DFT results

Calculations on Pd₆IrCo₅ in P3m1 (pair in the middle configuration) with BEEF-vdW (remark: doubtful: it includes the strain energy of another functional's geometry) yield a pair interaction energy (negative = attractive) of 0.049 eV.
Calculations on BaAl4SeS6 in Pm (close pair) with DFT (PBEsol) yield a pair interaction energy (negative = attractive) of 0.003 eV.
With MACE-MPA-0 (machine-learned potential), we obtain for Co7ReFe8 in Fd-3m (far pair) a pair interaction energy (negative = attractive) of 0.163 eV.
With HSE06+D3(BJ), we obtain for Be₁₃AsTe₁₂ in P1̄ (pair in the middle configuration) (remark: doubtful: it includes the strain energy of another functional's geometry) a pair interaction energy (negative = attractive) of -0.055 eV.